DFT results

tetragonal YPaO₄ in #141, Vac_Pa⁰ center, 24-atom cell / PBEsol / mean outward shift of the defect site's first shell of neighbours 0.126 Å / largest shift of a host atom 0.161 Å
In3AsP2 in P4mm, (110) surface, 11.3 Å film / r²SCAN / density of states at the Fermi level 0.334 states/eV per atom
1T-hafnium(IV) selenide in #164, 2D form, 1 layer / HSE06@PBE / electron affinity 4.60 eV
hexagonal Ca₃Au₃PSb₂ in #174, S_Sb center (next to 6 Au and 3 Ca), 8.33% S / LDA / density of states within about 0.4 eV of the Fermi level 0.139 states/eV per atom
tetragonal BaAl₄ in #139, Si_Al center (4-fold site), 3.12% Si / r²SCAN+rVV10 / density of states within about 0.4 eV of the Fermi level 0.259 states/eV per atom
Cs2GeCl6 in Fm-3m, neutral Ge vacancy, 36-atom cell / HSE06 / theoretical widest gap near the Fermi level 2.200 eV / theoretical gap between filled and empty levels 2.200 eV
monoclinic dicopper tin trisulfide, (010) surface, 16.9 Å film / HSEsol / electron affinity 4.67 eV
tetragonal HfZrO₄ (hafnium zirconate) in #115 / PBE / lattice constant a 3.612 Å / lattice constant c 5.261 Å
LiZnN in F-43m, (110) surface, 7.0 Å film / HSE06@PBE / ionization potential 3.80 eV
orthorhombic TaNb₃S₈ in #65, (100) surface, 8.5 Å film / PBEsol / work function 5.23 eV
In2TeSe in Cm, sheet, 2 layers / PBE+D3(BJ) / cleavage energy 0.31 J/m²
InCu3O2 in P2, (100) surface, 9.1 Å film / PBE+U / work function 3.80 eV